{"compound": "ordered AlSb0.75As0.25", "space_group": "P-43m", "system": "sodium substitutional on aluminum, ordered alloy", "method": "HSE06 hybrid DFT", "r_min(Na–As), charge state q = 0 [Å]": 2.66, "sodium displacement from the lattice site in the 0 charge state [Å]": 0.30, "r_min(Na–As), charge state q = -1 [Å]": 2.66, "sodium displacement from the lattice site in the -1 charge state [Å]": 0.44, "r_min(Na–As), charge state q = -2 [Å]": 2.65, "sodium displacement from the lattice site in the -2 charge state [Å]": 0.37}